Computed values

PdSbTe (P213) by DFT-PBEsol => magnetization M 0.0 μB/atom